{"formula": "monoclinic hafnia", "case": "Ca_Hf-W_Hf pair, charge -2, spin 1, about C1 symmetry, nucleus: Hf with 7 O at 2.04 to 2.24 Å, 3.4 Å from the atom with the most spin", "xc": "HSE06 hybrid DFT", "remark": "hardly checked against measurements for such a metal; the isotropic part lacks core polarization", "A_iso(¹⁷⁷Hf) [MHz]": 8.20, "dipolar ¹⁷⁷Hf hyperfine coupling constant T (A∥ = a_iso + 2T) [MHz]": 0.25}
{"formula": "splitting of surface-bound N2H4 into 2 surface-bound NH2 fragments on ruthenium(0001) with a pre-existing fluorine coverage of 11.8 atoms per nm²", "case": "surface cell area 1.02 nm²", "xc": "rev-vdW-DF2", "remark": "this method missed its lab check on clean surfaces' barriers; any barrier to entering the layer is left out", "transition-state energy relative to the gas-phase reactant [eV]": -1.49}
{"formula": "adsorbed O2 on clean GaP(110)", "case": "non-dissociative adsorption, θ = 0.80 nm⁻²", "xc": "r2SCAN+rVV10", "remark": "this method missed its lab check; at best metastable, as a reacted form is lower in r2SCAN+rVV10", "adsorption energy E_ads (negative = exothermic) [eV]": -0.80}
{"formula": "4H-silicon carbide", "case": "F_C-Sc_Si pair, 4H polytype, charge 0, on the C site with 4 Si at 1.89 Å and the Si site with 4 C at 1.89 to 1.90 Å, atom: Si with 1 F at 1.64 Å and 3 C at 1.83 to 1.84 Å, 1.6 Å from the defect", "xc": "PBEsol ΔSCF on r2SCAN geometries", "remark": "such values missed their lab check; the frozen core may make Si's shifts 10 to 20% too large", "Si 2p core-level shift relative to the same site in the perfect crystal [eV]": 0.86, "Si 2p core-level shift with respect to the site-averaged pristine bulk value [eV]": 0.84}
{"formula": "2-atom Ir cluster on bare C54-TiSi2(001)", "case": "most stable structure found, including reactions with the surface", "xc": "RPBE", "remark": "the same calculation in r2SCAN+rVV10 missed its lab check; it reacts with the surface, and a lower structure may well be missing; the thin slab distorts; the surface is metastable, as it has a lower form", "excess energy per atom relative to the bulk metal [eV]": -1.46}
{"formula": "amorphous oxide with a metal composition of In:Ga:Zn = 2:3:1", "case": "O atom (of a hydroxyl; neighbours Zn at 2.08 Å (which has 5 O), In at 2.23 Å (6 O), In at 2.28 Å (7 O); H at 0.973 Å; 0.97 Å from the defect) at interstitial H (charge +1; as a hydroxyl; nearest metals Zn at 2.5 Å, In at 2.7 Å, Zn at 2.7 Å, In at 2.8 Å and Ga at 3.1 Å), broadening of 1 eV, energy axis shifted so the ZnO peak matches experiment", "xc": "r2SCAN with a full core hole", "remark": "not checked against measurements; a learned potential made the glass; includes a lasting rearrangement of the glass", "maximum cross-section σ_max of the 1st of 2 O K-edge absorption peaks [Mb]": 1.26, "O K-edge absorption cross section at the 2nd of 2 peaks [Mb]": 0.48}
{"formula": "amorphous gallium-zinc oxide (2:1 Ga:Zn)", "case": "48 Ga atoms, quenched, defect-free, sample ID 6", "xc": "r2SCAN meta-GGA", "remark": "such values missed their lab check; a learned potential made the glass", "average magnitude of the ⁷¹Ga quadrupole coupling constant C_Q over all Ga atoms [MHz]": 16.4, "average magnitude of C_Q(⁷¹Ga) for the 39 Ga atoms bonded to 4 O [MHz]": 17.0, "average magnitude of C_Q(⁷¹Ga) for the 8 Ga atoms bonded to 5 O [MHz]": 12.8}
{"formula": "AlN (aluminum nitride)", "case": "B_Al-Si_Al pair, charge -1, atom: B with 3 N at 1.66 to 1.68 Å and 2 Al at 2.19 to 2.21 Å, part of the defect", "xc": "r2SCAN ΔSCF", "remark": "such values missed their lab check, which had only other elements", "B 1s core-level binding energy shift relative to substitutional B on the Al site in charge state 0 [eV]": -3.22, "initial-state B 1s binding-energy shift with respect to the B_Al defect with charge 0 [eV]": -2.77, "final-state component of the B 1s CLS (vs. B_Al with q = 0) [eV]": -0.45}
{"formula": "α-quartz silica", "sg": "No. 154", "case": "S_O-Na_i pair, charge 0, spin 1/2, about C1 symmetry, nucleus: O with 2 Si at 1.59 to 1.69 Å, 1.69 Å from the atom with the most spin", "xc": "HSE06 hybrid DFT", "PAW-sphere p spin population of the atom [electrons]": 0.053}
{"formula": "AlH(CH3)2Cl* → AlH(CH3)2* + Cl* on Al/Cu-terminated θ-CuAl2(101)", "xc": "optB88-vdW//rev-vdW-DF2", "remark": "the same calculation in rev-vdW-DF2 missed its lab check; a bond is so stretched that an adsorbate may be little more than its pieces", "activation energy from the adsorbed reactant [eV]": 0.27}
{"formula": "AlP (aluminum phosphide)", "sg": "No. 216", "case": "pure shear stress on the (111) plane in the [11-2] direction", "xc": "DFT (PBEsol)", "shear force per unit deformed area at 21% shear strain [GPa]": 4.92, "shear force per unit deformed area at 24.5% shear strain [GPa]": 5.28, "shear force per unit deformed area at 28% shear strain [GPa]": 5.54, "shear force per unit deformed area at 31.5% shear strain [GPa]": 5.61, "shear force per unit deformed area at 35% shear strain [GPa]": 5.59, "shear force per unit deformed area at 38.5% shear strain [GPa]": 5.49}
{"formula": "the gas-phase protolysis SiF4 + CH3SH → SiF3SCH3 + HF", "xc": "PBE0-D3(BJ)//ωB97X-D3(BJ)", "remark": "the same calculation in ωB97M-V missed its lab check on activation energies", "singlet TS enthalpy relative to isolated reactants (T = 298 K) [kJ mol⁻¹]": 134.7}
{"formula": "the gas-phase protolysis WH2Cp2 + (CH3)2NNH2 → WH(CH3N(CH3)NH)Cp2 + H2", "xc": "transition-state theory with Eckart tunneling on ωB97M-V//ωB97X-D3(BJ)", "remark": "this method missed its lab check on rates", "base-10 logarithm of the high-pressure-limit probability of reaction per collision at 100 °C": -43.2, "base-10 logarithm of the high-pressure-limit probability of reaction per collision at 200 °C": -35.3, "base-10 logarithm of the high-pressure-limit probability of reaction per collision at 300 °C": -30.2, "base-10 logarithm of the high-pressure-limit probability of reaction per collision at 400 °C": -26.5}
{"formula": "regular O atom (as a self-trapping site) near the interface of amorphous HfO2 on amorphous In3GaZn2O8", "case": "d = 1.3 Å from interface 1 into a-In3GaZn2O8, first shell 1 Hf / 2 In", "xc": "r2SCAN meta-GGA", "remark": "one site in one model; shallow levels aren't counted", "stable charge state across the a-In3GaZn2O8 band gap [e]": 0.00}
{"formula": "originally adsorbate-free β-Si3N4(10-10) following uptake of 4.5 H atoms nm⁻²", "case": "1.32 nm² surface cell", "xc": "r2SCAN+rVV10", "remark": "a rebuilt layer, which a real surface needn't reach", "E_VBM − E_vac for the upper half of the slab [eV]": -5.22, "E_CBM − E_vac for the slab's top half [eV]": -2.20}
{"formula": "a-HfO2 on a-Al2O3", "case": "Hf atom (bonded to 5 O at 2.03 to 2.76 Å; 1.8 Å from the defect's centre; 0.5 Å into the amorphous HfO2 from the interface) at an O vacancy (charge -2; 0.5 Å into the amorphous HfO2 from the interface) in a stack", "xc": "HSE06 ΔSCF", "remark": "atoms' shifts narrowly missed their lab check; one small model of the interface; includes a wider rearrangement of the stack; the frozen core made Hf's shifts 21% too large in test molecules", "EB − ⟨EB⟩ for Hf 4f (average taken inside the amorphous HfO2 without the defect) [eV]": -1.09}
{"formula": "additional Cl atom in a-W2C", "case": "in one cell, at the highest saddle of the easiest endless path, with nearby atoms W 2.38, W 2.39, W 2.41, W 2.43, C 2.55, C 2.55, C 2.60, W 2.82 Å away, without zero-point energy", "xc": "PBEsol on rescaled r2SCAN geometries", "remark": "not checked against measurements; a most stable site has a host atom moved to another place, and a lower one may have been missed; for H in metallic glasses such barriers are mostly above the measured ones; a learned potential made the glass", "diffusivity activation energy (Ea) [eV]": 3.33}
{"formula": "amorphous Ga-Zn oxide (Ga:Zn = 1:1)", "case": "Zn atom (with a share of the trapped electrons; neighbours O at 2.03, 2.08 and 2.09 Å; nearest metal Ga at 2.50 Å; 1.66 Å from the defect) at an O vacancy holding one H (charge -1; as H on metal; the missing O was bonded to 2 Ga and 1 Zn; nearest metals Zn at 1.7 Å, Ga at 1.7 Å, Ga at 2.1 Å, Zn at 3.4 Å and Ga at 3.5 Å)", "xc": "HSE06 on r2SCAN geometries", "remark": "such values missed their lab check; a learned potential made the glass; metals trap two of the electrons", "⁶⁷Zn NMR quadrupolar coupling parameter C_Q [MHz]": -17.9, "η (EFG)": 0.39}
{"formula": "hydrolysis of SiH2(OH)–GeH3 (a cluster mimicking SiGe) at the Si–Ge bond promoted by NH3(aq)", "case": "3 extra explicit H2O, [etchant] = 1 M, associative pathway", "xc": "ωB97M-V/C-PCM//B3LYP-D4", "remark": "this method missed its lab check", "G(product complex) − G(separated reactants) at 25 °C [kJ mol⁻¹]": -56.2}
{"formula": "TaI5 adsorbed on the Al-terminated (110) face of Al3Ta after preadsorption of 5.0 C2H5 species per nm²", "case": "surface cell area 1.4 nm²", "xc": "rev-vdW-DF2", "remark": "this method missed its lab check on clean surfaces; an adsorbed state may be short-lived; it binds differently on the clean surface", "change in adsorption energy relative to the clean surface (positive = weaker binding) [eV]": 2.04}
{"formula": "Nb2N", "sg": "P-31m", "case": "Sb migration by the interstitial mechanism", "xc": "r2SCAN meta-GGA", "Bader charge on Sb in the most stable configuration [e]": -0.97, "m_Sb, lowest-energy state [μ_B]": 0, "relaxation volume in the lowest-energy state [Å^3]": 29.0, "d_min(Sb-Nb) in the lowest-energy configuration [Å]": 2.54, "d_min(Sb-N) in the lowest-energy configuration [Å]": 2.95}
{"formula": "TiH2Br2 + SiH4 → TiH3Br + SiH3Br (gas-phase ligand exchange)", "xc": "PBE0-D3(BJ)//ωB97X-D3(BJ)", "remark": "not checked against measurements", "ΔHr(T = 298 K) [kJ mol⁻¹]": 125.1}
{"formula": "Pb2ZrTiO6", "sg": "R3m", "case": "Ba on Zr's site", "xc": "DD-RSH-CAM", "remark": "this charge state isn't settled", "Ba–O nearest-neighbour bond length for charge +2 [Å]": 2.44, "Ba off-site displacement, q = +2 [Å]": 0.71, "Ba–O nearest-neighbour bond length for charge +1 [Å]": 2.52, "Ba off-site displacement, q = +1 [Å]": 0.84, "Ba–O nearest-neighbour bond length for charge 0 [Å]": 2.51, "Ba off-site displacement, q = 0 [Å]": 0.81}
{"formula": "the reaction BH3* → BH2* + H* on Ir(111) precovered with 7.8 Cl per nm²", "case": "1.03 nm² cell", "xc": "rev-vdW-DF2", "remark": "this method missed its lab check on clean surfaces' barriers; the search may have missed a lower arrangement of the layer; any barrier to entering the layer is left out; the saddle is mainly another motion than the bond's breaking; further bonds break past the saddle; the top lies below the separated reactants or products", "transition-state energy relative to the gas-phase reactant [eV]": -1.73}
{"formula": "H/Si(100)-(2×1) at 1 ML coverage (one H on each dimerized Si)", "case": "band of the C-H stretch of CH2 bonded to C and N (the 2nd highest in wavenumber of 4 such; 3 modes per cell) at the reacting site after the step Si-H* + Hf(NEt2)4 → Si-Hf(NEt2)3* + HNEt2, cell area 1.2 nm²", "xc": "DFT (PBEsol)", "remark": "not checked against measurements; the product may have lower forms; rough, from few k-points", "absolute IR intensity A per cell (E ∥ surface, both directions summed) [km/mol]": 170}
{"formula": "Ni(CH2CHCH2)Cp adsorbed on Al/Ni-terminated NiAl(110) precovered with 12.8 Al per nm²", "case": "surface cell area 0.94 nm²", "xc": "rev-vdW-DF2", "d_min(Ni–Al), adsorbate Ni to surface Al [Å]": 2.29, "d_min(C–Al), adsorbate C to surface Al [Å]": 2.08}
{"formula": "MgZnO2 (Pmc2₁) with 6.25% Al substitution for Mg (1.3×10²¹ cm⁻³)", "case": "chemically ordered alloy, periodic neutral impurities, r2SCAN lattice of the undoped host, spin-orbit coupling neglected", "xc": "r2SCAN meta-GGA", "remark": "the same calculation in HSE06 missed its lab check", "electron optical effective mass along a from the rigid bands of the pristine host at equal carrier density [m₀]": 0.496, "optical (conductivity) effective mass of electrons in the b direction (undoped host, RBA, same carrier density) [m₀]": 0.516, "Drude effective mass in the c direction of the dopant-free host with the same number of electrons in rigid bands [m₀]": 0.505}
{"formula": "arsenic dangling bond with two Ga and one In back-bond neighbors near the interface between Al2O3 and In0.5Ga0.5As(110)", "case": "1.0 Å into the In0.5Ga0.5As from interface 1, the upper (110) face of In0.5Ga0.5As against Al2O3, total charge +1, reaction: As-H → bare As + H in a nearby bond", "xc": "r2SCAN meta-GGA", "remark": "one path at one site in one model; the bonds that change differ from those named; more than one step, with one saddle converged; only H's modes are counted; not checked against measurements", "forward-barrier shift from zero-point motion with hydrogen [eV]": -0.105, "zero-point vibrational energy (ZPVE) correction to the forward barrier height, deuterium case [eV]": -0.074, "ZPE(transition state) − ZPE(final state) for hydrogen [eV]": -0.120, "ΔZPE‡_rev (D) [eV]": -0.085, "ZPE(final state) − ZPE(initial state), H isotope [eV]": 0.015, "zero-point energy contribution to ΔE of reaction, with deuterium [eV]": 0.010}
{"formula": "monoclinic (P21/c) ZrO2 with Zn on 6.25% of the cation sites and W on 6.25% of the cation sites", "case": "stress-free, one quasi-random Zr28Zn2W2O64 cell", "xc": "r2SCAN+rVV10", "remark": "not checked against measurements", "energy relative to the polar orthorhombic Pca2_1 phase [meV per formula unit]": -28.5}
{"formula": "TiN (titanium nitride)", "sg": "No. 225", "case": "ordered substitutional alloy with Si occupying 1/8 of the Ti sites, neutral Ti7SiN8 cell of symmetry Fm-3m, in tension along [100], other stresses relaxed", "xc": "r2SCAN meta-GGA", "remark": "past the peak, where the crystal may have given way", "deformation energy ΔE at 14.1% strain in tension [meV atom⁻¹]": 179.7}
{"formula": "pristine In0.5Ga0.5As(110)", "case": "etch step COF2(g) → COF (on 1 As) + F (on 1 In) (COF2 breaking its C-F bond), 1.46 nm² surface cell", "xc": "HSE06-D3(BJ)//r2SCAN+rVV10", "remark": "not checked against measurements; the alloy is an ordered stand-in; the path starts from an adduct; the saddle covers only a later part of the step", "forward barrier from the adsorbed state [eV]": 0.16, "transition-state energy relative to the separated reactants [eV]": -0.20, "overall energy barrier (largest rise from any state to a later one) [eV]": 0.16}
{"formula": "YCoSi2", "sg": "No. 63", "case": "single-crystalline, (110) top surface, I ∥ [001], specularity parameter p = 0 at all surfaces", "xc": "r2SCAN + a Boltzmann size-effect model", "remark": "not checked against measurements; its bulk resistivity comes from a calculation that missed its lab check", "square-wire resistivity at 295 K and 5 nm linewidth [μΩ·cm]": 26.2, "square-wire resistivity at 295 K and 10 nm linewidth [μΩ·cm]": 21.1, "square-wire resistivity at 295 K and 20 nm linewidth [μΩ·cm]": 18.3}